Calculated properties

1. zinc-blende GaAs [F-43m], vacancy of As next to interstitial H, charge +2, atom: As with 4 Ga at 2.40 to 2.50 Å, 4.0 Å from the defect: r²SCAN As Bader charge q (ground state) -0.65 e, Bader charge difference Δq of As (defective minus pristine crystal) 0.02 e
2. InP [F-43m], As on In's site at the coherent twin boundary on (111), a rotation twin, charge 0: r2SCAN (VASP) Q_Bader(As), site nearest the fault plane 0.4 e, minimum As–P separation for the site nearest the fault plane 2.544 angstrom, distance of the As atom from its nominal position when occupying the site nearest the fault plane 0.00 angstrom, Bader charge on As in the bulk-like region far from the fault 0.4 e, distance from As to its nearest P neighbor in the bulk-like region far from the fault 2.549 angstrom, As off-site displacement (far from the fault plane) 0.00 angstrom
3. CuAu-I ordered InGaAs₂ [P4̄m2, no. 115], Cu_{Ga}, q = -2, mostly random alloy modeled by alternating In/Ga (001) layers: r²SCAN q_Bader(As) averaged over 4 atoms 2.4 Å from the defect center -0.62 e, q_Bader(In) averaged over 8 atoms 4.1 Å from the defect center 0.69 e, q_Bader(Ga) averaged over 4 atoms 4.1 Å from the defect center 0.66 e
4. 4H-SiC, (V_{C}–As_{Si}) defect complex, 4H polytype, charge -1, on the C site with 4 Si at 1.89 Å and the Si site with 4 C at 1.89 to 1.90 Å, atom: As with 3 C at 1.99 to 2.00 Å, part of the defect: r²SCAN (remark: the vacancy's electrons may be shared out unevenly) As Bader charge q (ground state) 0.69 e
5. bare Ge(100), with buckled dimers (p(2×2)), As atom (in AsH2; bonded to 2 H, and to Ge of the surface) of reacted AsH3 (split into AsH2 (on Ge) and H (on Ge)), coverage 0.78 per nm²: r2SCAN on r2SCAN+rVV10 geometries (remark: other products may be lower) ground-state q_Bader(As) 0.33 e, net Bader charge of the core-ionized arsenic atom, core-hole charge included 0.19 e, adsorbate Bader electron gain in the core-hole state (overstates charge transfer) 0.57
6. cubic Cu [Fm3̄m, no. 225], As_Cu at the (111) intrinsic stacking fault: r²SCAN Q_Bader(As), site nearest the fault plane -0.38 e, dNN(As), site closest to fault plane 2.561 angstrom, Bader charge on As in the bulk-like region far from the fault -0.38 e, nearest-neighbor distance of As far from the fault 2.56 angstrom, relaxation volume far from the fault 5.1 Å³